Simulation summary

## Zr4Al in I4/m, (001) surface, 4.2 Å film
r2SCAN meta-GGA results
specific surface energy: 1.47 J/m^2

## BaCdS2 in Pnma, (001) surface, 6.9 Å film
PET-OMat-S+D3(BJ) (machine-learned potential) results
specific surface energy: 0.61 J/m^2

## Ti2NbB4 (0 1 0) in Immm, 8.1 Å thick film
DFT (PBEsol) results
specific surface energy: 4.00 J/m^2

## Ta4NiP in P4/mcc, (101) surface, 3.8 Å film
HSE06 hybrid DFT results
remark: doubtful: it includes the strain energy of another functional's geometry
specific surface energy: 2.50 J/m^2

## FeCo4 in R-3m, (0001) surface, 8.0 Å film
MEAM (force field) results
specific surface energy: 2.06 J/m^2

## Sc2Ag3Ga2 (1 1 0) in Cmmm, 12.0 Å thick film
r2SCAN meta-GGA results
specific surface energy: 1.22 J/m^2

## RhPd4 (10-11) in R-3m, 7.1 Å thick film
HSE06 hybrid DFT results
remark: doubtful: it includes the strain energy of another functional's geometry
specific surface energy: 1.60 J/m^2

## ScPtGaAl (1 1 0) in Cmc21, 11.5 Å thick film
HSE06 hybrid DFT results
remark: doubtful: it includes the strain energy of another functional's geometry
specific surface energy: 1.93 J/m^2

## ordered In0.2Al0.8P (1 0 0) in I-4, 13.1 Å thick film
AM05 results
remark: doubtful: it includes the strain energy of another functional's geometry
specific surface energy: 1.49 J/m^2

## CdCo2F6 in P-31m, (10-10) surface, 4.5 Å film
MACE-MPA-0 (machine-learned potential) results
specific surface energy: 0.69 J/m^2

## Rh4Co (1 0 0) in C2/m, 11.4 Å thick film
DFT (PBEsol) results
specific surface energy: 2.93 J/m^2

## Ca4InSb in P4/mmm, (101) surface, 12.9 Å film
r2SCAN meta-GGA results
specific surface energy: 0.48 J/m^2

## CaSc4Pd5 (1 1 0) in P4/mmm, 7.0 Å thick film
HSE06 hybrid DFT results
remark: doubtful: it includes the strain energy of another functional's geometry
specific surface energy: 1.14 J/m^2

## Ta5W4Al (1 1 0) in P4/mmm, 6.9 Å thick film
HSE12s results
remark: doubtful: it includes the strain energy of another functional's geometry
specific surface energy: 3.11 J/m^2

## Pd2Sn3 in P63/mmc, (0001) surface, 6.5 Å film
r2SCAN meta-GGA results
specific surface energy: 0.81 J/m^2

## CoNiCu6 (11-20) in R3m, 6.2 Å thick film
PET-OMat-S (machine-learned potential) results
specific surface energy: 1.88 J/m^2

## Cu2CdSiS2Se2 (1 1 0) in Fmm2, 5.5 Å thick film
HSE06 hybrid DFT results
specific surface energy: 0.37 J/m^2

## Ca2Pd2Au3 (0 0 1) in C2/m, 12.8 Å thick film
r2SCAN+SOC results
specific surface energy: 1.18 J/m^2

## ordered InP0.25As0.5Sb0.25 (1 0 0) in I-42m, 9.2 Å thick film
DFT-LDA results
remark: doubtful: it includes the strain energy of another functional's geometry
specific surface energy: 1.01 J/m^2

## Ag3Zn2F8 (0 1 0) in C2/m, 9.6 Å thick film
WC results
remark: doubtful: it includes the strain energy of another functional's geometry
specific surface energy: 0.39 J/m^2

## Ca3Cu4Ga4 (0 0 1) in I-43m, 11.1 Å thick film
HSE06 hybrid DFT results
remark: doubtful: it includes the strain energy of another functional's geometry
specific surface energy: 1.23 J/m^2

## CeOsSi3 in I4mm, (100) surface, 6.2 Å film
mBEEF results
remark: doubtful: it includes the strain energy of another functional's geometry
specific surface energy: 1.54 J/m^2

## wurtzite-derived orthorhombic zinc tin nitride (0 1 0) in Pna21, 10.1 Å thick film
DFT (PBEsol) results
specific surface energy: 1.56 J/m^2

## Au3Cu2 (1 1 0) in I4/mmm, 4.0 Å thick film
DFT (PBEsol) results
specific surface energy: 1.38 J/m^2
observed: Cu0.4Au0.6 (alloy): mean surface energy 0.91 J/m² (1123 K)